Formula & Space group & Case & lab value & Method & Remark & Result \\
\hline
NiTi & No. 157 & +2% [0001] uniaxial strain & - & TASK & - & spin polarisation near the Fermi level 24.27 %; largest spin moment on one atom 0.321 μB \\
sulphur (S) & No. 67 & - & S (octahedral (orthorhombic), Fddd): density 2.07 g/cm³ (273 K) & HSE06+D3 & - & density 2.046 g/cm³; mean distance to the nearest neighbour 1.860 Å; lattice constant a 3.850 Å; lattice constant b 10.11 Å; lattice constant c 5.350 Å; mean distance from the S site to its first shell of neighbours 1.860 Å \\
K2Au & P6/mmm & - & - & LAK & - & volume 35.0 Å³ per atom \\
HgAl4As4S & No. 160 & - & - & HSE06 & - & computed band gap 2.05 eV \\
MnPb4 & No. 69 & -2% (001) biaxial strain & - & r²SCAN & not the ground state & lattice constant a 6.576 Å; lattice constant b 6.593 Å; lattice constant c 13.33 Å; density 10.16 g/cm³; mean distance to the nearest neighbour 2.917 Å; shortest distance from Pb to its first shell of neighbours 2.917 Å \\
TaCo2Al5 & No. 139 & at 6 GPa & - & vdW-DF3-opt1 & - & computed band gap 0.00 eV \\
CrPt4AuP & No. 123 & with the lattice vectors of CrPt4CoP & - & PBEsol & - & bulk modulus 326 GPa \\
sodium azide (NaN3) & No. 166 & - & - & PBEsol & - & hole mass (harmonic mean over directions) 2.232 m_e \\